At the rev-vdW-DF2 level, the band of the O-C stretch of CH3 bonded to O (mixed with the Si-O stretch of O bonded to C and Si; 3 modes per cell) at the reacting site after the step O-H* + Si(nPr)(OMe)3 → O-Si(OMe)3* + C3H8 on SiO2(101) (α-cristobalite, 4.9 single silanols/nm²) (1.6 nm² cell) (remark: not checked against measurements; the product may have lower forms) shows an IIR per cell (E ⊥ surface) of 220 km/mol.